transition-state theory on rev-vdW-DF2//r2SCAN+rVV10 run on clean (100)-oriented TiN surface, reaction [C8H17S]* + MoO2Cl2 → Cl* + [C8H17S]MoO2Cl* at a full inhibitor layer of 1-octanethiol (bound by OctSH → C8H17S* + ½ H2; 5.6 per nm²), less one molecule per cell,, A = 1.78 nm², P = 10 Pa (remark: not checked against measurements; from a constrained structure, not a true saddle; in the adsorbed product the ligand only bridges to the surface; other bonds change too; the reference layer relaxed to a lower form; the top may be a constrained point on the way into the layer; the top of the way in, as none of the reaction's own was located; with estimated vibrations) finished: log10 of the reverse rate constant in s⁻¹ (400 °C) = -3.1
transition-state theory on r2SCAN+rVV10 run on bare (110) face of tungsten, reaction MoCl5 → MoCl5* (between the inhibitors) at a full inhibitor layer of butanethiol (bound by BuSH → C4H9S* + ½ H2; 6.1 per nm²), less one molecule per cell,, A = 1.48 nm², P = 10 Pa (remark: not checked against measurements; from a constrained structure, not a true saddle; the inhibitors move aside, over an unknown barrier; the reference layer relaxed to a lower form; the top may be a constrained point on the way into the layer; with estimated vibrations) finished: log10 of the reverse rate constant in s⁻¹ (400 °C) = -7.0, log10 of the reaction probability per collision (400 °C) = 0.0
transition-state theory on r2SCAN+rVV10 run on amorphous HfO2 with 6.7 OH per nm², reaction O-H* + MoO2Cl2 → O-MoO2Cl* + HCl at a full inhibitor layer of 3-hexyne (bound by hexyne + H* → C6H11*; 2.5 per nm²), less one molecule per cell,, 1.19 nm² cell, gas at 10 Pa (remark: not checked against measurements; from a constrained structure, not a true saddle; one patch of a glass that a learned potential made; with estimated vibrations) finished: log10 of the reverse rate constant in s⁻¹ (400 °C) = 11.9, log10 of the reaction probability per collision (400 °C) = 0.0
transition-state theory on rev-vdW-DF2//r2SCAN+rVV10 run on bare (110) face of copper, reaction Ru(tmm)(CO)3 → C7H5O3Ru* + H* (by C-H scission; Ru(tmm)(CO)3 = tricarbonyl(trimethylenemethane)ruthenium), A = 1.08 nm², P = 10 Pa (remark: this method missed its lab check on sticking probabilities; a higher saddle may lie on the way; with estimated vibrations) finished: log10 of the reverse rate constant in s⁻¹ (250 °C) = 9.2, log10 of the reaction probability per collision (250 °C) = 0.0
transition-state theory on r2SCAN+rVV10 run on bare (0001) face of ruthenium, reaction C2H5S* + H2 → C2H6S + H* at a full inhibitor layer of diethyl sulfide (bound by Et2S → C2H5S* + C2H5*; 2.5 per nm²), A = 1.57 nm², P = 10 Pa (remark: this method missed its lab check on layers' densities and losses; the reference surface relaxed to a lower form) finished: log10 of the reverse rate constant in s⁻¹ (250 °C) = 12.8, Arrhenius activation energy of desorption of the gaseous product (250 °C) = 0.87 eV, log10 of the prefactor of desorption of the gaseous product in s⁻¹ (250 °C) = 17.7, log10 of the rate constant of desorption of the gaseous product in s⁻¹ (250 °C) = 9.3, log10 of the reaction probability per collision (250 °C) = -14.0